Calculated properties

Calculations on Ti2Ta2Nb3 [C2/m] with r2SCAN yield a free-carrier plasma frequency of 5.05 eV, a √⟨v_F²⟩ of 3.29 ×10⁵ m/s, a product of resistivity and mean free path of 6.87 ×10⁻¹⁶ Ω m², a smallest principal plasma frequency of 4.29 eV, a maximum plasma frequency of 6.04 eV and a ρ × λ (best axis) of 4.71 ×10⁻¹⁶ Ω m². With r2SCAN, we obtain for Ce<sub>2</sub>Co<sub>3</sub>Ge<sub>5</sub> [Ibam] a free-carrier plasma frequency of 1.88 eV, a √⟨v_F²⟩ of 1.89 ×10⁵ m/s, a product of resistivity and mean free path of 38.1 ×10⁻¹⁶ Ω m², a smallest principal plasma frequency of 1.57 eV, a maximum plasma frequency of 2.05 eV and a ρ × λ (best axis) of 30.3 ×10⁻¹⁶ Ω m². With r2SCAN+rVV10, we obtain for Y6InAs2Te3 [C2/m] a free-carrier plasma frequency of 2.76 eV, a √⟨v_F²⟩ of 5.07 ×10⁵ m/s, a product of resistivity and mean free path of 35.4 ×10⁻¹⁶ Ω m², a smallest principal plasma frequency of 2.38 eV, a maximum plasma frequency of 2.94 eV and a ρ × λ (best axis) of 31.6 ×10⁻¹⁶ Ω m². Calculations on Hf3Zr2As2 [C2/m] with r2SCAN yield a free-carrier plasma frequency of 2.88 eV, a √⟨v_F²⟩ of 2.96 ×10⁵ m/s, a product of resistivity and mean free path of 19.2 ×10⁻¹⁶ Ω m², a smallest principal plasma frequency of 2.42 eV, a maximum plasma frequency of 3.10 eV and a ρ × λ (best axis) of 16.5 ×10⁻¹⁶ Ω m². With r2SCAN+rVV10, we obtain for CaEuAu<sub>2</sub>Bi<sub>2</sub> [P3m1] a free-carrier plasma frequency of 1.12 eV, a √⟨v_F²⟩ of 4.57 ×10⁵ m/s, a product of resistivity and mean free path of 201 ×10⁻¹⁶ Ω m², a smallest principal plasma frequency of 0.65 eV, a maximum plasma frequency of 1.30 eV and a ρ × λ (best axis) of 161 ×10⁻¹⁶ Ω m². Calculations on Ta5VMo6 [Immm] with r2SCAN yield a free-carrier plasma frequency of 7.41 eV, a √⟨v_F²⟩ of 7.76 ×10⁵ m/s, a product of resistivity and mean free path of 7.36 ×10⁻¹⁶ Ω m², a smallest principal plasma frequency of 6.86 eV, a maximum plasma frequency of 7.82 eV and a ρ × λ (best axis) of 6.65 ×10⁻¹⁶ Ω m². Calculations on Zr6NbAu [I4/mmm] with r2SCAN yield a free-carrier plasma frequency of 3.67 eV, a √⟨v_F²⟩ of 3.27 ×10⁵ m/s, a product of resistivity and mean free path of 12.8 ×10⁻¹⁶ Ω m², a smallest principal plasma frequency of 2.83 eV, a maximum plasma frequency of 4.02 eV and a ρ × λ (best axis) of 11.0 ×10⁻¹⁶ Ω m². Calculations on IrPdZnIn [F-43m] with r2SCAN yield a free-carrier plasma frequency of 6.28 eV, a √⟨v_F²⟩ of 7.50 ×10⁵ m/s and a product of resistivity and mean free path of 10.6 ×10⁻¹⁶ Ω m². With r2SCAN, we obtain for Ca<sub>8</sub>P<sub>5</sub>Se [I-4] a free-carrier plasma frequency of 1.64 eV, a √⟨v_F²⟩ of 2.27 ×10⁵ m/s and a product of resistivity and mean free path of 45.1 ×10⁻¹⁶ Ω m². Calculations on Ta<sub>5</sub>Nb<sub>2</sub>W<sub>5</sub> [C2/m] with r2SCAN yield a free-carrier plasma frequency of 5.90 eV, a √⟨v_F²⟩ of 5.24 ×10⁵ m/s, a product of resistivity and mean free path of 8.25 ×10⁻¹⁶ Ω m², a smallest principal plasma frequency of 5.62 eV, a maximum plasma frequency of 6.05 eV and a ρ × λ (best axis) of 7.78 ×10⁻¹⁶ Ω m². With r2SCAN, we obtain for MgRuBi [P4/nmm] a free-carrier plasma frequency of 3.48 eV, a √⟨v_F²⟩ of 4.00 ×10⁵ m/s, a product of resistivity and mean free path of 17.2 ×10⁻¹⁶ Ω m², a smallest principal plasma frequency of 2.61 eV, a maximum plasma frequency of 3.84 eV and a ρ × λ (best axis) of 14.9 ×10⁻¹⁶ Ω m². Calculations on HfNb2C3 [P-3m1] with r2SCAN yield a free-carrier plasma frequency of 5.41 eV, a √⟨v_F²⟩ of 7.16 ×10⁵ m/s, a product of resistivity and mean free path of 12.3 ×10⁻¹⁶ Ω m², a smallest principal plasma frequency of 4.85 eV, a maximum plasma frequency of 5.68 eV and a ρ × λ (best axis) of 11.4 ×10⁻¹⁶ Ω m². Calculations on Sc<sub>4</sub>ZnGa<sub>3</sub> [R-3m] with r2SCAN yield a free-carrier plasma frequency of 3.47 eV, a √⟨v_F²⟩ of 4.43 ×10⁵ m/s, a product of resistivity and mean free path of 20.9 ×10⁻¹⁶ Ω m², a smallest principal plasma frequency of 3.30 eV, a maximum plasma frequency of 3.56 eV and a ρ × λ (best axis) of 19.8 ×10⁻¹⁶ Ω m². Calculations on Sr<sub>3</sub>Rh<sub>3</sub>Sn [Cmcm] with r2SCAN yield a free-carrier plasma frequency of 2.55 eV, a √⟨v_F²⟩ of 3.38 ×10⁵ m/s, a product of resistivity and mean free path of 28.3 ×10⁻¹⁶ Ω m², a smallest principal plasma frequency of 1.63 eV, a maximum plasma frequency of 3.66 eV and a ρ × λ (best axis) of 15.6 ×10⁻¹⁶ Ω m². With r2SCAN, we obtain for Au<sub>4</sub>GeBi [F-43m] a free-carrier plasma frequency of 4.40 eV, a √⟨v_F²⟩ of 6.40 ×10⁵ m/s and a product of resistivity and mean free path of 16.8 ×10⁻¹⁶ Ω m². Calculations on YCu<sub>2</sub>GaAl [P4/nmm] with r2SCAN yield a free-carrier plasma frequency of 5.92 eV, a √⟨v_F²⟩ of 7.07 ×10⁵ m/s, a product of resistivity and mean free path of 10.5 ×10⁻¹⁶ Ω m², a smallest principal plasma frequency of 5.84 eV, a maximum plasma frequency of 5.96 eV and a ρ × λ (best axis) of 9.83 ×10⁻¹⁶ Ω m².